DFT (PBEsol) predicts that La3CoAlS7 (P63) (no spin) has a V/N of 21.4 Å³ per atom.
DFT (r2SCAN) gives Co4NbSc (F-43m) a V/N of 12.6 Å³ per atom.
DFT (PBEsol) predicts that PdCoGe2Si2 (R-3m) has a V/N of 15.1 Å³ per atom.
DFT-LDA predicts that CrPbS2 (P4/nmm) has a V/N of 20.1 Å³ per atom.
DFT (r2SCAN) gives Pt4Cu3Sn (I4/mmm) a V/N of 14.4 Å³ per atom.
DFT-LDA predicts that Al3Cr (I4/mmm) (uniaxial [001] strain of +1%) (remark: not the ground state) has a V/N of 13.9 Å³ per atom.
r²SCAN+rVV10 predicts that Cr2V5Hf (I4/mmm) has a V/N of 13.6 Å³ per atom.
DFT (PBEsol) gives InAuPd4 (C2/m) (-1.6% equibiaxial strain in (001)) a V/N of 15.5 Å³ per atom.